{"compound": "amorphous indium gallium oxide with an atomic In:Ga ratio of 1:5", "system": "O atom (neighbours Ga at 1.86 Å (which has 4 O), Ga at 1.87 Å (4 O), Ga at 1.89 Å (4 O)), defect-free, melt-quenched sample 5, broadened by 1 eV, energy scale aligned to the experimental peak of ZnO", "method": "r2SCAN with a full core hole", "remark": "not checked against measurements; a learned potential made the glass", "O K-edge absorption cross section at the 1st of 4 peaks [Mb]": 1.32, "σ_abs at O K-edge peak 2 of 4 [Mb]": 1.02, "O K-edge XANES peak cross-section (peak 3 of 4) [Mb]": 0.78, "O K-edge NEXAFS peak height (absolute cross section, 4th of 4 peaks) [Mb]": 0.44}
{"compound": "non-crystalline Si2N2O with 1.7 NH2, 3.4 OH and 3.4 NH terminations per nm²", "system": "F atom (bonded to C; one of 6 alike) of intact adsorbed hexafluoroacetylacetone (enol), surface coverage 0.85 nm⁻²", "method": "PBEsol ΔSCF on r2SCAN+rVV10 geometries", "remark": "its lab check passed, but had no case like this; one small patch, and a learned potential made the glass; the surface is metastable, as it has a lower form; at best metastable, as a reacted form is lower", "BE(F 1s) relative to E_vac of the surface prior to adsorption (single-line experimental calibration) [eV]": 693.13}
{"compound": "adsorbed Zn cluster of size n = 5 on Cu(111)", "system": "putative global minimum, unreacted with the surface", "method": "RPBE", "remark": "the same calculation in r2SCAN+rVV10 missed its lab check; a larger cell may hold a lower, longer shape", "per-atom dissociation energy of the supported cluster into isolated adatoms [eV]": 0.02, "energy cost of splitting off one atom as an isolated adatom [eV]": 0.16, "E/atom above the bulk metal [eV]": -0.01, "cohesive energy per atom of the adsorbed cluster, including its bonding to the surface, vs. free atoms (positive = bound) [eV]": 0.75, "fragmentation energy into adsorbed clusters of 3 and 2 atoms [eV]": 0.14}
{"compound": "Rh", "space_group": "Fm-3m", "system": "cleavage through a sheet of Ag on Rh sites in the (111) plane, 4.0 Ag per nm² or 1 per 4 primitive cells of the plane, neutral cell, cut between atomic planes 2.19 Å apart", "method": "r²SCAN", "remark": "this method missed its lab check; r2SCAN probably overstates the clean faces' magnetism", "change in relaxed work of separation per Ag atom (bulk-to-surface segregation energy, negative if embrittling) [eV]": -1.02, "change in relaxed work of separation ΔW_sep/W_sep,0 relative to the pure crystal [%]": -14.3}
{"compound": "H2O + I → HI + OH reaction with all species adsorbed on Si/Ti-terminated Ti5Si3(0001)", "method": "optB88-vdW//rev-vdW-DF2", "remark": "not checked against measurements; the program warned about an electronic state", "reaction energy at infinite separation of the adsorbed species [eV]": 0.62}
{"compound": "the reaction MoO2F2* → MoOF2* + O* on Mo(110) precovered with 10.7 F per nm²", "system": "1.12 nm² cell", "method": "optB88-vdW//rev-vdW-DF2", "remark": "the same calculation in rev-vdW-DF2 missed its lab check on clean surfaces' barriers; the layer has a lower arrangement that the search missed; the layer rearranges into a higher form than its reference, and a lower one may exist; the clean surface was searched harder than the layer; only an estimate, as no saddle converged", "E_TS(covered) − E_TS(clean), both relative to the gas phase [eV]": 1.07}
{"compound": "F interstitial near the amorphous HfO2/amorphous InGaZn4O7 interface", "system": "on the a-InGaZn4O7 side, 0.4 Å from interface 2, bonds to Hf: 2 at charge +1, 1 at charge -1", "method": "TASK", "remark": "one site in one model; includes a wider rearrangement of the stack; involves a charge at which the stack's own anions bond to each other; the defect moves or rebonds away from this site; not converged with the cell's size; its depth differs with its charge; the same calculation in HSE06 missed its lab check", "U_eff (q = 0) [eV]": -1.25}
{"compound": "H interstitial in 2:1:1 (In:Ga:Zn) amorphous In-Ga-Zn oxide", "system": "N = 171 atoms, sample 5, E_F − E_CBM = 0, with respect to ½H2", "method": "DD-PBE0", "remark": "a learned potential made the glass; the activation energy is too high, to judge by measurements", "formation plus migration energy for long-range diffusion, from the lowest-energy site, charge state +1 [eV]": 0.51}
{"compound": "diffusion of the pair of substitutional Mo and a vacancy on Al sites along the Σ3 (112)[1-10] symmetric tilt grain boundary in CsCl-type IrAl", "method": "r²SCAN", "remark": "not checked against measurements; not relaxed in its magnetic state", "energy of the defect at the boundary minus that of the same defect in bulk IrAl [eV]": -0.57}
{"compound": "amorphous indium gallium oxide with an atomic In:Ga ratio of 1:1", "system": "O atom (bonded to 3 Ga; 2.65 Å from the defect) at an O vacancy with one H 3.0 Å away (charge +1; as H on metal; the missing O was bonded to 2 In and 2 Ga; the metals nearest to the vacant site are In at 2.2 Å, Ga at 2.4 Å, Ga at 2.4 Å, In at 2.8 Å and Ga at 3.4 Å)", "method": "r²SCAN", "remark": "such values missed their lab check; a learned potential made the glass", "C_Q(¹⁷O) [MHz]": 4.25, "quadrupolar asymmetry parameter η_Q": 0.60}
{"compound": "Si(001)-2×1 with all other surface sites capped by H", "system": "band of the antisymmetric deformation of GeH3 bonded to Ge (2 modes per cell) at the reacting site after the step Ge2H6(g) → Ge2H5* + H* (at the two atoms of one dimer (bare Si and bare Ge)), computational cell 2.4 nm² in area", "method": "rev-vdW-DF2", "remark": "not checked against measurements; the product may have lower forms", "IR intensity per cell with the field normal to the surface [km/mol]": 14}
{"compound": "MgO", "space_group": "Fm-3m", "system": "B on Mg's site next to F on O's site, charge -1, spin 1/2, about Cs symmetry, nucleus: B with 1 O at 1.41 Å and 3 Mg at 2.25 to 2.50 Å, part of the defect and with the most spin", "method": "HSE06", "remark": "in a test radical the isotropic part was over 25% off the all-electron value", "smallest-magnitude principal value of the ¹¹B hyperfine tensor [MHz]": 182, "intermediate-magnitude principal value of the ¹¹B hyperfine tensor [MHz]": 188, "¹¹B principal hyperfine component A_zz (largest in magnitude) [MHz]": 313, "core-polarization correction to the ¹¹B Fermi-contact hyperfine coupling [MHz]": -53.1}
{"compound": "gaseous Ti(MeCp)H3", "system": "name: trihydrido(methylcyclopentadienyl)titanium", "method": "ωB97M-V//ωB97X-D3(BJ)", "remark": "not checked against measurements", "vertical IP [eV]": 9.33, "adiabatic ionisation potential (AIP) for forming the rearranged cation [eV]": 7.59, "VEA [eV]": 0.73, "adiabatic EA [eV]": 1.21, "vertical detachment energy (VDE) of the anion [eV]": 1.48}
{"compound": "In-Ga-Zn oxide (amorphous, 10:1:1 metal atomic ratio)", "system": "O atom (bonded to 4 In; 2.99 Å from the defect) at an O vacancy holding one H (charge -1; as H on metal; the missing O was bonded to 2 In and 1 Ga; nearest metals In at 1.6 Å, In at 2.1 Å, Ga at 2.4 Å, Zn at 3.6 Å and In at 3.9 Å)", "method": "HSE06 on r2SCAN geometries", "remark": "such values missed their lab check; a learned potential made the glass; it may ionize in a larger cell; metals trap two of the electrons, and in HSE06 such forms are almost never as stable as charge +1", "C_Q(¹⁷O) [MHz]": -3.36}
{"compound": "In-Ga-Zn oxide (amorphous, 1:4:1 metal atomic ratio)", "system": "O atom (bonded to 2 In and 1 Ga; 2.92 Å from the defect) at an O vacancy holding one H (charge +1; as H on metal; the missing O was bonded to 1 In and 2 Ga; nearest metals Ga at 2.0 Å, In at 2.1 Å, Ga at 2.2 Å, Ga at 3.1 Å and In at 3.6 Å)", "method": "r²SCAN", "remark": "not checked against measurements; a learned potential made the glass; without the cell's charged background, about 0.2 eV higher per unit of positive charge; with the core hole its sign may differ", "initial-state O 1s core-level shift (CLS) from the mean O binding energy in the defect-free film [eV]": 0.06, "O 1s binding energy shift in the initial-state approximation, relative to the same atom without the defect [eV]": 0.04}
{"compound": "2×1-reconstructed Ge(001), otherwise H-terminated", "system": "reaction GeCl4(g) → GeCl3* + Cl* (dissociative adsorption; GeCl3 goes to the Sn atom and Cl to the Ge atom) at neighbouring atoms of two dimers in one row (bare Ge and bare Sn), slab model with a 2.56 nm² lateral cell", "method": "transition-state theory on RPBE//r2SCAN+rVV10", "remark": "r2SCAN+rVV10 missed its lab check on barriers; a lower path may exist", "log10 of the reaction rate per free site in s⁻¹ from the gas at 1 Torr and 300 °C": -3.6, "log10 of the reaction rate per free site in s⁻¹ from the gas at 1 Torr and 400 °C": -2.8, "log10 of the reaction rate per free site in s⁻¹ from the gas at 1 Torr and 500 °C": -2.2}
{"compound": "α-aluminium oxide", "space_group": "R-3c", "system": "Co(i), charge 0, spin 1/2, about C1 symmetry, nucleus: Al with 5 O at 1.81 to 2.22 Å and 1 Co at 2.07 Å, 2.07 Å from the atom with the most spin", "method": "PBEsol on HSE06 geometries", "remark": "this charge is never the stable one", "²⁷Al nuclear quadrupole coupling constant (NQCC) [MHz]": -17.5, "∫(ρ↑ − ρ↓) dV over the atom's Voronoi cell [electrons]": -0.039}
{"compound": "single Sb adatom at a close-packed step of Pt(100)", "method": "RPBE", "step attachment energy at the ascending step edge, relative to the terrace (negative if bound to the step) [eV]": 0.143}
{"compound": "dissociation of adsorbed WOF4 into WOF3* and F* on Si-terminated WSi2(112) (tetragonal phase) bearing 4.8 CH3 per nm²", "system": "slab area 1.24 × 10⁻¹⁴ cm² per cell", "method": "harmonic transition-state theory on r2SCAN+rVV10//rev-vdW-DF2", "remark": "the same calculation in rev-vdW-DF2 missed its lab check on clean surfaces' barriers; the layer rearranges into a higher form than its reference, and a lower one may exist; may be too fast, as any rise to the separated fragments isn't counted", "decadic logarithm of the forward rate coefficient in s⁻¹ at 200 °C": -2.8, "decadic logarithm of the forward rate coefficient in s⁻¹ at 300 °C": -0.3, "decadic logarithm of the forward rate coefficient in s⁻¹ at 400 °C": 1.5, "decadic logarithm of the reactive sticking coefficient at 300 °C in the absence of blocking by the layer": -13.0}
{"compound": "amorphous indium zinc oxide with an atomic In:Zn ratio of 1:1", "system": "O atom (bonded to 2 In and 2 Zn; 3.10 Å from the defect) at an O vacancy (charge 0; the missing O was bonded to 1 In and 2 Zn; nearest metals Zn at 1.4 Å, Zn at 1.7 Å, In at 1.9 Å, Zn at 3.4 Å and Zn at 3.5 Å)", "method": "r²SCAN", "remark": "such values missed their lab check; a learned potential made the glass", "C_Q(¹⁷O) [MHz]": 1.78, "quadrupolar asymmetry parameter η_Q": 0.81}
{"compound": "amorphous indium zinc oxide with an atomic In:Zn ratio of 2:1", "system": "O atom (neighbours Zn at 2.06 Å (which has 4 O), In at 2.14 Å (6 O), In at 2.28 Å (6 O), In at 2.28 Å (6 O); 2.49 Å from the defect) at interstitial H (charge -1; as H on metal; nearest metals Zn at 1.7 Å, In at 1.9 Å, In at 2.7 Å, In at 3.1 Å and In at 3.2 Å)", "method": "LAK on r2SCAN geometries", "remark": "such values missed their lab check; a learned potential made the glass; usually not the lowest form at this charge", "C_Q(¹⁷O) [MHz]": 2.90, "quadrupolar asymmetry parameter η_Q": 0.60}
{"compound": "4H-SiC (11-20), clean", "system": "surface Si atom (bonded to 3 C, and to N of the adsorbate; level with the adsorbate-free surface's top heavy atom) beside intact adsorbed pyridine, surface coverage 0.93 nm⁻²", "method": "HSE06 ΔSCF on r2SCAN+rVV10 geometries", "BE(Si 2p3/2) relative to E_vac of the surface prior to adsorption (single-line experimental calibration) [eV]": 105.23, "Si 2p3/2 CLS relative to the substrate component [eV]": -0.34}
{"compound": "cubic diamond (carbon)", "system": "Ge(C)-Be(C) complex, energetically preferred configuration in each charge state", "method": "r²SCAN", "remark": "the pair may not be bound", "minimum eigenvalue of the elastic dipole tensor P(q = -2), electron chemical potential at the VBM (positive for a defect that expands the host) [eV]": 38.4, "middle eigenvalue of the elastic dipole tensor, charge state -2, E_F at the valence band maximum (positive for lattice expansion) [eV]": 42.0, "elastic dipole tensor, max. principal value (q = -2, E_F at VBM, > 0 for expansion) [eV]": 42.0}
{"compound": "O vacancy with 2 N in place of 2 O beside it near the interface of orthorhombic HfO2(100) on amorphous SiO2", "system": "offset 0.7 Å from interface no. 1 toward the interior of the orthorhombic HfO2", "method": "HSE06", "remark": "one site in one model; involves a charge at which two N have bonded as N2 or its anion; this method missed its lab check", "isotropic 14N hyperfine parameter at the most spin-polarized atom in charge state +5 [MHz]": 36.7}